Simulation summary

We ran PBE on P incorporated on the O sublattice (P(O)) (site 1 of 3) in KLaTi2O6 in Amm2, #38 (x_P = 8.33%) (remark: doubtful: the moment doesn't fit the electron count, so bands are partly filled on this k-mesh) and found that its net spin magnetic moment per cell is 0.890 μB and its maximum site-projected spin moment is 0.301 μB.
We ran HSE06 on Hf incorporated on the Sb sublattice (Hf(Sb)) (site 1 of 2) in a sheet of Bi2Sb2S3Te3 (1 out of 4) (remark: doubtful) and found that its net spin magnetic moment per cell is 0.000 μB and its maximum site-projected spin moment is 0.000 μB.